Computed values

r2SCAN predicts that an O atom (bonded to 2 In and 2 Zn; 3.96 Å from the defect) at an O vacancy (charge +2; the missing O was bonded to 1 Ga and 2 Zn; nearest metals Zn at 2.4 Å, Zn at 2.5 Å, Ga at 3.0 Å, Zn at 3.1 Å and Ga at 3.3 Å) in a-InGaZnO (In:Ga:Zn = 1:1:2) (remark: such values missed their lab check; a learned potential made the glass) has a NQCC C_Q for ¹⁷O of -3.14 MHz and an EFG asymmetry parameter η of 0.50.

HSE06 predicts that Mg-site Pt in periclase (magnesia) (charge +1, spin 1/2, about D4h symmetry, nucleus: O with 1 Pt at 2.06 Å and 5 Mg at 2.13 to 2.18 Å, 2.06 Å from the atom with the most spin, mean of 4 alike) has a ¹⁷O Fermi contact term of -8.68 MHz, an anisotropic ¹⁷O hyperfine coupling constant b (A∥ = a + 2b) of -2.76 MHz, a ¹⁷O quadrupolar coupling constant CQ of -6.28 MHz, an EFG asymmetry parameter η of 0.01, a spin density integrated over the atom's Voronoi cell of 0.011 electrons and an integrated s spin density inside the atomic PAW sphere of 0.001 electrons.

ωB97M-V/SMD//B3LYP-D4 with 12 explicit outer waters predicts that the aqueous half-reaction [WO₂F₂(H₂O)₂] + H⁺ + e⁻ ⇌ [WOF₂(OH)(H₂O)₂] (remark: the method's mean absolute error on like measurements is 0.19 V) has a standard reduction potential vs. SHE of -0.39 V.

LAK on r2SCAN geometries predicts that an O atom (bonded to 2 In and 1 Zn; 3.58 Å from the defect) at an O vacancy (charge 0; the missing O was bonded to 2 In, 1 Ga and 1 Zn; nearest metals In at 1.7 Å, Zn at 1.9 Å, Ga at 2.1 Å, In at 2.7 Å and Zn at 3.7 Å) in amorphous In-Ga-Zn oxide (In:Ga:Zn = 2:1:3) (remark: such values missed their lab check; a learned potential made the glass) has a NQCC C_Q for ¹⁷O of 4.47 MHz.

r2SCAN ΔSCF on r2SCAN+rVV10 geometries predicts that a surface Hf atom (bonded to 5 O, and to Cl of the adsorbate; 0.9 Å below the adsorbate-free surface's top heavy atom; one of 2 alike) beside intact adsorbed AlCl3 on bare monoclinic HfO2(001) (coverage 0.95 per nm²) (remark: its lab check passed, but had no case like this; the surface is metastable, as it has a lower form; its calibration, in a metal, may not carry over; at best metastable, as a reacted form is lower; less sure for a transition metal in a compound) has a Hf 4f7/2 core ionization energy (relative to the vacuum level of the surface with no adsorbate, calibrated using one experimental peak) of 22.27 eV.

LAK on r2SCAN geometries gives an O atom (bonded to 2 In and 1 Ga; 3.58 Å from the defect) at an O vacancy with one H 3.6 Å away (charge -1; as H on metal; the missing O was bonded to 3 In; the metals nearest to the vacant site are Ga at 1.7 Å, In at 1.7 Å, In at 2.3 Å, In at 3.1 Å and In at 3.1 Å) in a-InGaZnO (In:Ga:Zn = 3:1:1) (remark: such values missed their lab check; a learned potential made the glass; it may ionize in a larger cell; metals trap two of the electrons, and in HSE06 such forms are almost never as stable as charge +1) a NQCC C_Q for ¹⁷O of 5.30 MHz.

harmonic transition-state theory on RPBE//rev-vdW-DF2 gives the reaction Hf(N(CH3)2)3(NH3)(Cp)* → Hf(N(CH3)2)3(NH2)(Cp)* + H* on Hf/N-terminated HfN(100) (remark: a much lower path may exist) a base-10 logarithm of the forward reaction rate constant in s⁻¹ at 200 °C of -1.3, a base-10 logarithm of the forward reaction rate constant in s⁻¹ at 300 °C of 1.0, a base-10 logarithm of the forward reaction rate constant in s⁻¹ at 400 °C of 2.6 and a base-10 logarithm of the per-site reverse rate constant in s⁻¹ at 300 °C and unit coverages of -11.2.

RPBE on r2SCAN+rVV10 geometries predicts that FE Hf₀.₅Zr₀.₅O₂(111) (Pca2_1) between (111)-oriented iridium plates with no voltage across them (6 cation planes thick, ordered alloy, fcc Ir strained to fit the film, abrupt single-domain model, polarization counted from cubic fluorite, with 1/2 O removed and 1/2 F added for each outermost cation at its top interface) (remark: not checked against measurements; such voltages were far off in lab checks, mostly with the wrong sign) has a built-in potential Vbi (n-type Schottky barrier at the top electrode minus that at the bottom, at D = 0) of -0.19 V.

RPBE ΔSCF on r2SCAN+rVV10 geometries gives a Cl atom (bonded to Ge, and to Ru of the surface) of intact adsorbed GeCl4 on Ru(0001) slab with an ordered (2×2) overlayer of O adatoms in threefold hcp positions (¼ monolayer) (coverage = 0.99/nm2) (remark: its lab check passed, but had no case like this; at best metastable, as a reacted form is lower) a BE(Cl 2p3/2) relative to the Fermi edge with single-line experimental calibration of 199.49 eV.

HSE06 on r2SCAN geometries gives a Zn atom (bonded to 4 O; 3.90 Å from the defect) at an O vacancy holding two H (charge 0; as two H on metals; the missing O was bonded to 4 In; nearest metals In at 1.7 Å, In at 2.4 Å, In at 2.4 Å, In at 2.8 Å and Zn at 3.7 Å) in amorphous In-Zn mixed oxide with a molar In-to-Zn ratio of 2:1 (remark: such values missed their lab check; a learned potential made the glass; includes a lasting rearrangement of the glass) a ⁶⁷Zn quadrupole coupling constant (C_Q) of -15.0 MHz.

HSE06-D3(BJ)//r2SCAN+rVV10 gives the reaction O-InMe2* + N2O → O-InMe(OMe)* + N2 (oxidant's insertion; following O-H* + InMe3 → O-InMe2* + CH4; the grafted In is bonded to one O and one OH of the surface) on bixbyite-phase In₂O₃(111) with a hydroxyl coverage of 3.4 bridging OH per nm² (computational cell spanning 1.78 nm^2) a post-reaction slab LUMO (vs. vacuum, any volatile product removed) of -3.97 eV.

ωB97M-V/SMD//B3LYP-D4 gives Ge–Si bond oxidation in GeH₂(SiH₃)-SiH₃ (SiGe cluster model) by aqueous H₂O₂ (explicit solvation by 6 extra waters, 1 molar etchant, oxidation in more than one elementary step) (remark: this method missed its lab check; a lower path may exist; ωB97M-V's barriers for Ge and SiGe are far above those from measured etch rates) a ΔG‡ component at 25 °C from the electronic energy in vacuum of 90.3 kJ mol⁻¹, an implicit-solvent correction to the activation free energy at 25 °C of -16.9 kJ mol⁻¹, a ZPE contribution to ΔG‡ at 25 °C of -0.7 kJ mol⁻¹, a ΔH‡_thermal (25 °C, excl. ZPE) of -0.5 kJ mol⁻¹ and a −TΔS contribution to ΔG‡ at 25 °C of 52.5 kJ mol⁻¹.